DFT results

| crystal | symmetry | system | functional | result |
|---|---|---|---|---|
| (101)-oriented As1 Sc2 surface | P4/nmm, #129 | film thickness 13.9 Å | DFT-PBEsol | average DOS within approximately ±0.2 eV of the Fermi level 1.167 states/eV per atom |
| (10-10)-oriented Hf3 N4 Sc2 surface | P-3m1, #164 | film thickness 11.0 Å | DFT-PBEsol | average DOS within approximately ±0.2 eV of the Fermi level 0.520 states/eV per atom |
| (101)-oriented ordered Ta2Ge0.5Si0.5 surface | P4/mcc, #124 | film thickness 3.9 Å | r2SCAN+SOC | average DOS within approximately ±0.2 eV of the Fermi level 0.779 states/eV per atom |
| Ra2SrPtO6 | Fm-3m | (110) surface, 9.1 Å film | DFT-PBEsol | average DOS within approximately ±0.2 eV of the Fermi level 1.025 states/eV per atom |
| Co3 Ir2 | I4/mmm, #139 | - | DFT-PBEsol | average DOS within approximately ±0.2 eV of the Fermi level 1.134 states/eV per atom; spin polarisation near the Fermi level -33.89 %; G_Hill 161.8 GPa; VRH-averaged elastic modulus E 406.8 GPa; elastic stiffness constant C11 536.6 GPa; elastic stiffness constant C12 121.6 GPa |
| Ga3 V5 | I-4m2, #119 | - | r2SCAN+SOC | average DOS within approximately ±0.2 eV of the Fermi level 0.575 states/eV per atom |
| Nb6 Rh1 W1 | I4/mmm, #139 | - | DFT-HSE06 | average DOS within approximately ±0.2 eV of the Fermi level 0.510 states/eV per atom |
| (100)-oriented Al2 Cu1 Ni3 surface | Cmmm, #65 | film thickness 6.9 Å | DFT-HSE06 | average DOS within approximately ±0.2 eV of the Fermi level 0.467 states/eV per atom |
| ScZrCu4Ga2 | P-6m2 | (11-20) surface, 8.3 Å film | DFT-r2SCAN | average DOS within approximately ±0.2 eV of the Fermi level 0.729 states/eV per atom |
| (100)-oriented Ba1 In1 P1 surface | P4/nmm, #129 | film thickness 11.3 Å | DFT-r2SCAN | average DOS within approximately ±0.2 eV of the Fermi level 0.288 states/eV per atom |
| (110)-oriented Al5 Pd1 Rh4 surface | P4/mmm, #123 | film thickness 4.2 Å | SG4 | average DOS within approximately ±0.2 eV of the Fermi level 0.616 states/eV per atom |
| Au2 Cu2 Pd1 Zn2 | C2/m, #12 | - | vdW-DF3-opt2 | average DOS within approximately ±0.2 eV of the Fermi level 0.295 states/eV per atom |